- Ta₅Al (space group C2/m): WC average DOS within approximately ±0.2 eV of the Fermi level 0.821 states/eV per atom
- MoAu3 (space group R-3m): PBEsol (remark: doubtful) average DOS within approximately ±0.2 eV of the Fermi level 0.671 states/eV per atom
- In₄MnPd₅ (space group P4/mmm), fixed Mg₄MnPd₅ cell: PBEsol (remark: doubtful: two programs disagree under PBEsol) average DOS within approximately ±0.2 eV of the Fermi level 0.374 states/eV per atom, largest atomic spin magnetic moment 3.761 Bohr magnetons
- V₂ReS₃Se₃ (space group Cm), fixed Mo₂ReS₃Se₃ cell: PBEsol average DOS within approximately ±0.2 eV of the Fermi level 0.304 states/eV per atom, spin polarization P close to the Fermi level -32.70 %, largest atomic spin magnetic moment 0.590 Bohr magnetons
- Ca₂Ni₃PdGe₂P₂ (space group C2), fixed Ca₂PdRh₃Ge₂P₂ cell: PBEsol average DOS within approximately ±0.2 eV of the Fermi level 0.595 states/eV per atom
- ordered In₀.₅Ga₀.₅P₀.₂₅Sb₀.₇₅ (space group R3̄m): HSE12s (remark: doubtful) average DOS within approximately ±0.2 eV of the Fermi level 0.411 states/eV per atom
- NbMo₆ (space group Fmmm): r2SCAN+SOC average DOS within approximately ±0.2 eV of the Fermi level 0.488 states/eV per atom
- Nb4Mo3Ni2 (space group P-3m1), on the lattice of Nb4Mo3Ru2: r2SCAN+rVV10 average DOS within approximately ±0.2 eV of the Fermi level 1.134 states/eV per atom
- CrCo₂ (space group Cmcm), (001) biaxial strain, ε = -1%: optB86b-vdW average DOS within approximately ±0.2 eV of the Fermi level 1.137 states/eV per atom
- Hf2Pt3 (space group Cmcm), on the lattice of Ti2Pt3: PBEsol average DOS within approximately ±0.2 eV of the Fermi level 0.449 states/eV per atom
- SrN (space group C2/m): LDA average DOS within approximately ±0.2 eV of the Fermi level 0.528 states/eV per atom
- Ag₄Mg₅Al (space group P4/mmm): SCAN+rVV10 (remark: doubtful: it relaxed to a cell whose proportions differ from the given one's by over 8%) average DOS within approximately ±0.2 eV of the Fermi level 0.282 states/eV per atom